Simulation summary

rev-vdW-DF2 run on antiparallel bilayer of boron phosphide on WS2 in AbA Cb stacking, stacking listed bottom to top, anions in uppercase, layers strained to a common in-plane lattice constant (remark: not checked against measurements; sensitive to the choice of valence shells) finished: energy relative to AbA Ba stacking = -27.86 meV per unit cell, perpendicular distance between facing atomic planes of neighbouring layers = 3.283 Å
r2SCAN+rVV10 run on antiparallel bilayer of boron phosphide on MoS2 in AbA Cb stacking, stacking listed bottom to top, anions in uppercase, layers strained to a common in-plane lattice constant (remark: not checked against measurements) finished: energy relative to AbA Ba stacking = -25.38 meV per unit cell, perpendicular distance between facing atomic planes of neighbouring layers = 3.362 Å, electrostatic potential jump from the vacuum below to the vacuum above = 246.6 mV, interlayer C-mode frequency (rigid-layer approximation) = 28.8 cm-1, interlayer breathing mode frequency in the rigid-layer approximation = 57.1 cm-1, bottom-to-top interlayer electron transfer Δn = -9.69 ×10¹² cm⁻²